Q: What does r2SCAN on HSE06 geometries give for the complex formed by a Cr interstitial defect and Ga on a lattice site in silicon-I (charge q = +1, electron spin 2, symmetry ≈ Cs)?
A: The net unpaired spin on all chromium atoms combined is 3.53 electrons, the net unpaired spin on all gallium atoms combined is -0.02 electrons and the net unpaired spin on all silicon atoms combined is 0.49 electrons.